Calculated properties

crystal & symmetry & functional & average electron effective mass [mₑ] \\
\hline
YAuTe2 & P-3m1 & TASK & 0.34 \\